DFT-PBEsol predicts that the (110) surface of Ir4Rh (I4/m) (4.3 Å film) has a surface energy σ of 3.6 J m-2.